Simulation summary

1. congolite (Fe3B7O13Cl): r²SCAN-L largest single-site spin moment (m_max) 3.604 μ_B
2. ordered Zr0.5Ti0.5MoC2(010) surface (C2/m), 7.7 Å film: DFT (PBEsol) workfunction 3.8 eV
3. B2 RuAl, point defect Sb_Al, 12.5% Sb: rev-vdW-DF2 (remark: doubtful) DOS within ~0.4 eV of EF 0.599 states/eV per atom
4. fluorite-type PtAl2, Bi substitutional on Al, 1/16 substitution: DFT (PBEsol) DOS within ~0.4 eV of EF 0.386 states/eV per atom
5. SrAuCuGe2 (I-4m2): HSEsol DOS within ~0.2 eV of EF 0.266 states/eV per atom
6. TaNbVW9 (Imm2): HSE06 hybrid DFT calculated VBM–CBM gap 0.0 eV
7. VSn4S5Se5 (P3m1): HSEsol largest single-site spin moment (m_max) 1.391 μ_B
8. Sr2TeBr2 (R-3m), freestanding sheet, 1 layer: HSE06+D3 calculated direct band gap 4.258 eV
9. SnGeTe3 (P-31m), freestanding sheet, 1 layer: DFT-LDA formation energy from the elements 0.0 eV atom⁻¹
10. HfTiSe4 (Imma), (110) surface, 7.7 Å film: MACE-MPA-0 (machine-learned potential) surface energy γ 0.3 J/m2
11. NiGaSn (F-43m), neutral point defect O_i, 24-atom cell: r2SCAN meta-GGA displacement d_max of the most displaced host atom 0.065 angstrom
12. ZrNbRu2(110) surface (Fm-3m), 6.7 Å film: TASK workfunction 4.0 eV
13. pyrite-type PbO2, point defect Mg_Pb, 25% Mg: DFT (PBEsol) (remark: doubtful: a missing or small moment may come from starting with too little spin, or none) calculated widest band gap in the vicinity of the Fermi level 0.253 eV; vs expt.: undoped PbO2 (β, P42/mnm): optical gap 1.7 eV
14. CaMg8Pd4 (C2/m), point defect Cu_Pd, 1 in 8: r2SCAN meta-GGA unit cell dimension a 10.89 angstrom, unit cell dimension b 9.417 angstrom, unit cell dimension c 5.612 angstrom, mean distance between the dopant and its 10 nearest neighbours 2.802 angstrom, per-atom volume change ΔV/V0 -0.238 %
15. Pt2AgTe3 (P-3m1), neutral Te-on-Pt antisite (next to 2 Ag and 4 Te), 36-atom cell, from the pure elements: MACE-MPA-0 (machine-learned potential) defect formation enthalpy ΔHf 1.1 eV
16. MgBeSi2As3P (P1): DFT (PBEsol) energy of mixing ΔE_mix (reference states: MgBeSi2As4 and MgBeSi2P4, both in space group I-4) 2.318 meV atom⁻¹, directionally averaged hole effective mass (harmonic mean) 0.280 m_e, Hill shear modulus 40.02 GPa, Young's modulus (Voigt–Reuss–Hill average) 101.9 GPa, ω_max(Γ) of the simulation cell 504.1 cm⁻¹, Poisson's ratio (Voigt–Reuss–Hill average) 0.273